DFT results

With r2SCAN+rVV10, we obtain for a Fe atom occupying a Rh lattice site (Fe_{Rh}) (next to 8 Rh and 4 Ru) in Ru4Rh5 [I4/mmm] (1/15 substitution) a substitution energy E_sub of 0.26 eV.